Calculations on C on O's site in amorphous HfAl2O5 (mean over sites) with DFT-HSE06 (remark: this method missed its lab check; a learned potential made the glass) yield a vertical level above valence band (charge +2 to +1) of 4.53 eV, a vertical level below conduction band (charge +2 to +1) of 1.25 eV, a vertical level above valence band (charge +1 to +2) of 1.02 eV, a vertical level below conduction band (charge +1 to +2) of 4.71 eV, a vertical level above valence band (charge +1 to 0) of 4.72 eV and a vertical level below conduction band (charge +1 to 0) of 1.01 eV. Calculations on Pt at an interstitial site (Pt_i) in LaSiO glass (atomic ratio La:Si:O = 18.2:18.2:63.6) (average over sites) with DFT-HSE06 (remark: this method missed its lab check; a learned potential made the glass; often inside a band) yield a vertical level above valence band (charge +2 to +3) of -0.51 eV and a vertical level below conduction band (charge +2 to +3) of 6.35 eV.